Computed values

Ge$_{3}$AsP$_{2}$ (C2/m) | phonons at Γ and the response to a field (r2SCAN) | ε$_{s}$ (AMSET input): 10.6 | effective phonon energy for polar optical scattering: 33 meV
Pt2SnBi3 (R-3) | r2SCAN+rVV10 | net magnetic moment μ: 0.00 μB/atom
Sr$_{2}$GeO$_{4}$ (P2$_{1}$/c) | derived from HSE06, and from the Bethe-Salpeter equation (on r2SCAN's bands, from G0W0's gap), with any spin-orbit correction | lowest bright exciton energy (incl. any SOC shift): 5.95 eV
Ca2PF (R-3m) | r2SCAN | density: 2.59 g/cm^3 | E$_{compound}$ − E$_{competing}$ phases: 214 meV/atom | cohesive energy of the solid: 4.32 eV/atom
NbSe5 (Cmcm) | r2SCAN | avg. imaginary dielectric constant from band-to-band transitions (800–2500 nm): 20.7 | average 700–1350 nm optical absorption per particle volume for a small spherical nanoparticle in water: 5.6 μm² per μm³ | average 400–700 nm optical absorption per particle volume for a small spherical nanoparticle in water: 16.6 μm² per μm³
Lu$_{2}$AsTe (R$\bar{3}$m) | r2SCAN | average volume per atom: 25.1 Å3/atom
HgAl2Te4 (I-4) | r2SCAN+rVV10 | max. principal κ$_{L}$ (300 K, BTE, r2SCAN): 1.92 W m-1 K-1
ZnAlSbTe (Pmn2$_{1}$), temperature: 600, bands: hse06, carriers: holes, doping: 19 | AMSET without the carriers' screening of phonons (r2SCAN's bands fitted to HSE06's, with spin-orbit coupling) | μ$_{p}$ at 600 K from AMSET: 59 cm²/(V s) | μ$_{h}$ (AMSET, 600 K, second-best axis): 56 cm²/(V s) | relative contribution of polar optical phonons to hole scattering in the pure crystal at 600 K: 92 % | intrinsic hole–polar-phonon scattering rate at 600 K: 58.6 per ps | AMSET-calculated mobility at 600 K for a hole concentration of 10¹⁹ cm⁻³: 43 cm²/(V s) | AMSET electrical conductivity at 600 K for a hole concentration of 10¹⁹ cm⁻³: 68 S/cm
cuspidine-type La$_{4}$Ga$_{2}$O$_{9}$ | HSE06 | calculated electronic band gap: 5.33 eV
ScZr2In (P4/mmm) | r2SCAN | shear modulus of elasticity: 41 GPa | elastic modulus (E): 106 GPa
AuGaSn (P-6m2), (10-12) surface | r2SCAN | surface formation energy: 0.52 J/m²
Ti2NbO6 (P-31m) | r2SCAN | calculated electronic band gap: 0.00 eV
ThO$_{2}$ (Fm$\bar{3}$m) | HSE06 | calculated direct band gap: 6.23 eV [measured: band gap 5.75 eV]
Pd$_{3}$Au$_{2}$H(051) surface (Imm2) | r2SCAN | surface formation energy: 1.18 J/m²
Sr3Ta2O8 (I41/a) | HSE06 | calculated direct band gap: 5.75 eV
RbAg$_{3}$Al$_{2}$ (Cmcm) | r2SCAN | calculated electronic band gap: 0.00 eV
Na$_{13}$Cd$_{2}$ (P$\bar{1}$) | r2SCAN+rVV10 | average volume per atom: 33.0 Å3/atom
CaLa$_{2}$Ru$_{6}$P$_{6}$ (Immm) | r2SCAN | net magnetic moment μ: 0.00 μB/atom
CrNbO$_{4}$ (C2/m), temperature: 300 | Boltzmann equation in the hybrid HSE06 | mean relative phonon linewidth at 300 K (BTE, HSE06): 1.06 % | off-diagonal fraction κ$_{OD}$/κ$_{L}$ at 300 K from phonon Boltzmann transport at the HSE06 level: 1.97 %
NbMo$_{5}$ (Cmmm) | r2SCAN+rVV10 | width of the hyperbolic energy window: 0.00 eV | chroma in the L*a*b* color space: 1 | CIELAB L*: 82 | redness (a*): 1 | b* value: -1 | lowest of the three principal plasma energies: 7.45 eV
La$_{5}$SiTe$_{4}$ (I4/m) | r2SCAN | density: 6.08 g/cm^3 | E$_{compound}$ − E$_{competing}$ phases: 9 meV/atom | cohesive energy of the solid: 5.03 eV/atom | density of states at the Fermi energy: 0.56 per eV per atom
CaIn2O4 (Pnma) | r2SCAN | static dielectric constant κ: 19.3
Cd$_{2}$Sn$_{2}$Sb$_{3}$P (C2) | r2SCAN | net magnetic moment μ: 0.00 μB/atom
Pd$_{2}$InO$_{4}$ (I4$_{1}$/a) | Boltzmann equation in r2SCAN | Wigner coherence term as a fraction of the total lattice thermal conductivity at 300 K (r2SCAN, Boltzmann transport): 4.37 % | ⟨Γ/ω⟩ (phonon BTE, r2SCAN, 300 K): 1.18 %